{"compound": "monoclinic HfO2", "system": "H_i-H_i complex, charge +1, spin 1/2, about C1 symmetry, nucleus: H with 1 O at 0.98 Å and 1 Hf at 2.37 Å, part of the defect, 3.11 Å from the atom with the most spin", "method": "PBEsol on HSE06 geometries", "remark": "this charge is never the stable one", "A_iso(¹H) [MHz]": 0.76, "¹H anisotropic hyperfine constant b (A∥ = a + 2b) [MHz]": 0.98, "N↑ − N↓ in the atom's Voronoi cell [electrons]": 0.004}
{"compound": "bare W(110) vs. a-HfO2 (6.7 OH/nm²)", "system": "initial uptake of tetrakis(dimethylamido)hafnium after the inhibitor iodoethane (100 Pa; a full layer wherever it stays), precursor at 10 Pa", "method": "transition-state theory on r²SCAN+rVV10 (no better than guessing on published processes)", "remark": "this method missed its lab check on sticking probabilities; first steps on ideal surfaces, not a film's selectivity; one patch of a glass that a learned potential made; the limits are for a further step that takes 1 s or no time; this approach missed its lab check on selectivity; uptake on HfO2 may be too high; uptake on W(110) may be too high", "lower limit of log_10[R_uptake(W(110))/R_uptake(HfO2)] at 150 °C": -15.5, "lower limit of log_10[R_uptake(W(110))/R_uptake(HfO2)] at 250 °C": -14.6, "lower limit of log_10[R_uptake(W(110))/R_uptake(HfO2)] at 350 °C": -13.9, "log10(uptake rate on W(110) / uptake rate on HfO2) at 150 °C, upper limit": -11.4, "log10(uptake rate on W(110) / uptake rate on HfO2) at 250 °C, upper limit": -11.3, "log10(uptake rate on W(110) / uptake rate on HfO2) at 350 °C, upper limit": -11.2}
{"compound": "InN", "space_group": "P63mc", "system": "threading edge dislocation (TED), Burgers vector 1/3⟨11-20⟩, line along [0001], glide plane (1-100), lowest core structure found, dipole array with cores 19 Å apart", "method": "HSE06 on r²SCAN geometries", "remark": "not checked against measurements; a filled level lies in the conduction band, which a lone core would probably empty", "dislocation line energy (core + elastic) [eV/Å]": 1.660}
{"compound": "oxygen interstitial (O_i) in amorphous Ga2O3", "system": "at a site where it rests at charge 0 as a peroxide ion, with O bonded to Ga at 1.95 Å, Ga at 1.97 Å, and O bonded to Ga at 1.91 Å, Ga at 2.03 Å", "method": "HSE06 (relaxed in HSE06)", "remark": "a learned potential made the glass; not checked against measurements, and a related check on crystals missed; one site in one model", "charge-state transition level (0/-) under the CBM [eV]": 1.35, "charge-state transition level (-/2-) under the CBM [eV]": 1.89, "charge-state transition level (0/2-) referenced to the VBM [eV]": 1.99, "charge-state transition level (0/-) referenced to the VBM [eV]": 2.26, "charge-state transition level (-/2-) referenced to the VBM [eV]": 1.73}
{"compound": "AlSb", "space_group": "F-43m", "system": "F_Sb center", "method": "r²SCAN+rVV10 with HSE06 band edges", "remark": "such peaks were too low in GaN", "PL peak position for radiative hole capture by the -2 charge state [eV]": 0.83}
{"compound": "the gas-phase dissociative ionization e⁻ + Cu(hfac) → Cu⁺ + hfac + 2 e⁻", "system": "hfac: hexafluoroacetylacetonato", "method": "PBE0-D3(BJ)//ωB97X-D3(BJ)", "remark": "not checked against measurements", "0 K thermochemical threshold energy [eV]": 11.60}
{"compound": "Sc adsorbed on free-standing single-layer h-BN", "method": "HSE06", "remark": "such sites, shapes and spins missed their lab check", "net spin magnetic moment (q = +2) [Bohr magnetons]": 1, "d_min(Sc–N) in charge state +2 [Å]": 2.31, "Bader charge of the Sc atom in charge state +2 [e]": 1.62, "net spin magnetic moment (q = +1) [Bohr magnetons]": 2, "d_min(Sc–N) in charge state +1 [Å]": 2.49, "Bader charge of the Sc atom in charge state +1 [e]": 0.94}
{"compound": "low quartz (SiO2)", "system": "As_Si-O_i complex, charge -1, C1 symmetry", "method": "PBEsol at r²SCAN's lattice", "length of the O–Si bond at the defect center in a supercell of 72 lattice sites with single-k-point sampling [Å]": 1.692}